DFT results

| compound | case | functional | remark | result |
|---|---|---|---|---|
| amorphous In-Ga-Zn oxide (In:Ga:Zn = 3:1:1) | O atom (bonded to 2 In, 1 Ga and 1 Zn at 1.99 to 2.35 Å), defect-free, quenched sample 7 | LAK on r2SCAN geometries | such values missed their lab check; a learned potential made the glass | quadrupole coupling C_Q of ¹⁷O 3.02 MHz |
| a shorted capacitor of polar (Pca21) Hf0.5Zr0.5O2 (111) between Ru(0001) electrodes | 6 cation planes thick, ordered alloy, hcp Ru strained to fit the film, abrupt single-domain model, polarization counted from cubic fluorite, with Zn in place of all the outermost cations and 1 O removed for each outermost cation at its top interface | r2SCAN+rVV10 | not checked against measurements | difference between the polarities in the two interfaces' mean electron barrier (polarized up minus down) -0.24 eV; energy difference between the polarities (polarized up minus down) -0.40 J/m²; voltage on the top electrode that makes both polarities equally stable (to first order) 0.64 V |